Computed values

We ran DFT-LDA on IrWO4 (space group P2_1/c) and found that its density of states within about 0.4 eV of the Fermi level is 0.412 states/eV per atom.